DFT results

[r2SCAN] trigonal Ca2Hf7O16 [P-31c]: crystallographic density D_x = 8.65 g/cm³, E_hull (compound itself excluded from the hull) = 3 meV per atom, cohesive energy = 7.51 eV/atom [expt.: Ca2Hf7O16 (R-3): density 8.346 g/cm³ (powder)]
[r2SCAN] triclinic BaCaLi3N4P [P-1]: crystallographic density D_x = 3.96 g/cm³, E_hull (compound itself excluded from the hull) = -21 meV per atom, cohesive energy = 4.14 eV/atom
[SCAN] monoclinic CdGeLi2O4 [Pc]: crystallographic density D_x = 4.63 g/cm³
[r2SCAN] L10 FePt: crystallographic density D_x = 14.99 g/cm³, E_hull (compound itself excluded from the hull) = -49 meV per atom, cohesive energy = 5.50 eV/atom, DOS(E_F) = 0.62 per eV per atom [expt.: FePt (tetraferroplatinum, tetragonal, P4/mmm): density 15.16 g/cm³]
[r2SCAN+U] monoclinic AuO6SbW [C2]: crystallographic density D_x = 7.22 g/cm³, E_hull (compound itself excluded from the hull) = 172 meV per atom
[r2SCAN] Sc2NiGe6 [Cmce]: crystallographic density D_x = 6.19 g/cm³, E_hull (compound itself excluded from the hull) = 3 meV per atom, cohesive energy = 4.48 eV/atom, DOS(E_F) = 0.21 per eV per atom
[r2SCAN+D4] Ti2Nb4N3Cl5F [Cm]: crystallographic density D_x = 4.81 g/cm³, E_hull (compound itself excluded from the hull) = 118 meV per atom, DOS(E_F) = 0.34 per eV per atom
[r2SCAN] orthorhombic AcRh2Th [Pmmn]: crystallographic density D_x = 11.23 g/cm³, cohesive energy = 5.93 eV/atom, DOS(E_F) = 0.577 per eV per atom
[r2SCAN+rVV10] rock-salt HNa: crystallographic density D_x = 1.48 g/cm³, E_hull (compound itself excluded from the hull) = -308 meV per atom, cohesive energy = 2.05 eV/atom [expt.: density 1.36 g/cm³ (rock-salt), cohesive energy 91.7 kcal/mol (atomization energy per formula unit)]
[r2SCAN+rVV10] monoclinic As6Na2Si7 [C2/m]: crystallographic density D_x = 3.31 g/cm³, E_hull (compound itself excluded from the hull) = 18 meV per atom, cohesive energy = 3.85 eV/atom
[r2SCAN+rVV10] rhombohedral Ca3MgSnTe5 [R-3m]: crystallographic density D_x = 4.87 g/cm³, E_hull (compound itself excluded from the hull) = 21 meV per atom, cohesive energy = 3.84 eV/atom
[r2SCAN+rVV10] Bi2O2(SO4) [C2/c]: crystallographic density D_x = 7.80 g/cm³, E_hull (compound itself excluded from the hull) = -60 meV per atom, cohesive energy = 4.36 eV/atom